With DFT-r2SCAN, we obtain for crystalline ScWN2 on amorphous Al2O3 with 2 O/nm² between them (remark: a learned potential made the glass; this method failed its lab check) a metal gate effective work function of 4.601 eV.

Calculations on ScRh3(111) covered by Ti2GaC(0001) with r2SCAN+rVV10 yield a work of separation of 4.87 J/m², a minimum atom–atom distance between film and substrate of 2.48 Å and an interfacial contact potential of 0.29 eV.